Computed values

* HfZrGe2As2 (space group #99), neutral xenon interstitial (Xe_i), 24-atom cell: DFT-r2SCAN max. displacement of host atoms 3.353 Å
* Ca6RhPt (space group #38), neutral calcium self-interstitial (Ca_i), 24-atom cell: DFT-r2SCAN max. displacement of host atoms 0.845 Å
* SrIr4Zn8 (space group #12), neutral nitrogen interstitial (N_i), 26-atom cell: DFT-r2SCAN max. displacement of host atoms 0.185 Å
* La2VRh3As4 (space group #115), neutral hydrogen interstitial (H_i), 30-atom cell: DFT-r2SCAN max. displacement of host atoms 0.166 Å
* Ca2AsI (space group #166), neutral iodine self-interstitial (I_i), 28-atom cell: DFT-r2SCAN max. displacement of host atoms 0.727 Å
* RhPd3 (space group #221), neutral hydrogen interstitial (H_i), 32-atom cell: DFT-r2SCAN max. displacement of host atoms 0.037 Å
* TlHfS2F (space group #11), neutral vacant hafnium site (VHf), 30-atom cell: DFT-HSE06 max. displacement of host atoms 2.457 Å
* MgNiO3 (space group #148), neutral hydrogen interstitial (H_i), 40-atom cell: DFT-r2SCAN max. displacement of host atoms 0.359 Å
* Pb7S4Se3 (space group #1), neutral selenium-on-lead antisite (SePb) (site 3 of 7), 28-atom cell: DFT-PBEsol max. displacement of host atoms 0.539 Å
* La2NiS (space group #63), neutral sulfur self-interstitial (S_i), 32-atom cell: DFT-r2SCAN max. displacement of host atoms 1.070 Å
* Na2ZrF6 (sodium hexafluorozirconate) (space group #162), neutral oxygen interstitial (O_i), 27-atom cell: DFT-PBEsol max. displacement of host atoms 1.067 Å
* Pd4GaAl3 (space group R3), neutral N interstitial, 32-atom cell: DFT-r2SCAN max. displacement of host atoms 0.348 Å
* CoPt2Ni2 (space group #160), neutral oxygen interstitial (O_i), 35-atom cell: DFT-r2SCAN max. displacement of host atoms 0.301 Å
* Mn2Co3Ni3 (space group #99), neutral nitrogen interstitial (N_i), 32-atom cell: DFT-r2SCAN max. displacement of host atoms 0.120 Å
* CaGeP2O8 (space group C2/c), neutral P interstitial, 48-atom cell: DFT-r2SCAN max. displacement of host atoms 1.696 Å
* Ti4NbAl5 (space group #8), neutral niobium self-interstitial (Nb_i), 30-atom cell: DFT-r2SCAN max. displacement of host atoms 2.522 Å